Task: estimate the HSE06 on r2SCAN geometries result for an In atom (bonded to 6 O at 2.12 to 2.45 Å) in reduced-density amorphous InGaZnO4 (ρ = 4.75 g cm⁻³) (sample 8, generated by quenching, no defect introduced) (remark: such values missed their lab check, which had only other elements; a learned potential made the glass).
Answer: ¹¹⁵In nuclear quadrupole coupling constant (C_Q) -105 MHz